Calculated properties

PBEsol gives Au2 Be1 (space group I4/mmm, No. 139) a resistivity times mean free path, ρλ (in the basal plane) of 8.615 10⁻¹⁶ Ω m² and a resistivity times mean free path, ρλ (along c) of 8.389 10⁻¹⁶ Ω m². r²SCAN gives trigonal BaSi2 (space group P-3m1) (+0.75% biaxial strain in the (0001) plane) a resistivity times mean free path, ρλ (in the basal plane) of 25.69 10⁻¹⁶ Ω m², a resistivity times mean free path, ρλ (along c) of 34.22 10⁻¹⁶ Ω m², an energy relative to the unstrained cell of 1.160 meV/atom and a mean in-plane stress, positive in tension of 0.975 GPa. PBEsol predicts that Pt2 Ru1 (space group P-3m1, No. 164) has a resistivity times mean free path, ρλ (in the basal plane) of 4.454 10⁻¹⁶ Ω m² and a resistivity times mean free path, ρλ (along c) of 6.688 10⁻¹⁶ Ω m². r²SCAN predicts that Ag1 Pd2 Sc1 (space group P4/mmm, No. 123) (on the lattice of ScPd2Cu) has a resistivity times mean free path, ρλ (in the basal plane) of 41.41 10⁻¹⁶ Ω m² and a resistivity times mean free path, ρλ (along c) of 50.14 10⁻¹⁶ Ω m². PBEsol predicts that Ca1 Co2 Ge1 P1 (space group I4mm, No. 107) has a resistivity times mean free path, ρλ (in the basal plane) of 14.35 10⁻¹⁶ Ω m², a resistivity times mean free path, ρλ (along c) of 12.84 10⁻¹⁶ Ω m², a Poisson's ratio (Hill average) of 0.232, a longitudinal speed of sound in a polycrystal of 6.055 km/s, a transverse speed of sound in a polycrystal of 3.577 km/s and an elastic Debye temperature of 483.5 K. SG4 predicts that CuAl3 (space group P-3m1) has a resistivity times mean free path, ρλ (in the basal plane) of 7.727 10⁻¹⁶ Ω m² and a resistivity times mean free path, ρλ (along c) of 6.835 10⁻¹⁶ Ω m². r²SCAN predicts that Al2 Cu1 W1 (space group P4/mmm, No. 123) has a resistivity times mean free path, ρλ (in the basal plane) of 8.315 10⁻¹⁶ Ω m² and a resistivity times mean free path, ρλ (along c) of 8.727 10⁻¹⁶ Ω m². PBEsol gives body-centered cubic tantalum metal (-1.5% biaxial strain in the (111) plane, other dimensions held) a resistivity times mean free path, ρλ (in the basal plane) of 4.013 10⁻¹⁶ Ω m², a resistivity times mean free path, ρλ (along c) of 3.958 10⁻¹⁶ Ω m², an energy relative to the unstrained cell of 11.29 meV/atom and a mean in-plane stress, positive in tension of -7.223 GPa.